Simulation summary

GaN(0001) at θ(F) = 0.75 ML with respect to top-layer Ga, ligand transfer F* + TiCl4 → Cl* + TiFCl3, which hands Cl to a top Ga atom (originally bonded to 3 N and 3 F), 1.40 nm² slab cell
functional: RPBE//r²SCAN+rVV10
remark: not checked against measurements; the polar slab has an unscreened field
energy of the deepest well located, relative to the separated reactants: -1.29 eV

fluorinated α-Al2O3(0001) with 10.2 F/nm², ligand transfer F* + SiCl(CH3)3 → Cl* + SiF(CH3)3, which hands Cl to a top Al atom (originally bonded to 2 O and 2 F), 1.37 nm² slab cell
functional: r²SCAN+rVV10
remark: not checked against measurements; the starting site has a lower form
energy of the deepest well located, relative to the separated reactants: -1.39 eV
reaction energy from the strongest-bound state located to the separated products: 1.20 eV

(100)-oriented β-ZrF4 surface, ligand transfer F* + HBr → Br* + HF, which hands Br to a top Zr atom (originally bonded to 6 F), 1.54 nm² slab cell
functional: ωB97M-V//r²SCAN+rVV10
remark: not checked against measurements
energy of the deepest well located, relative to the separated reactants: -0.59 eV
reaction energy from the strongest-bound state located to the separated products: 0.87 eV

(0001) surface of LaF3, ligand transfer F* + BBr3 → Br* + BFBr2, which hands Br to a top La atom (originally bonded to 9 F), 1.33 nm² slab cell
functional: ωB97M-V//r²SCAN+rVV10
remark: not checked against measurements
energy of the deepest well located, relative to the separated reactants: -2.49 eV
reaction energy from the strongest-bound state located to the separated products: 1.49 eV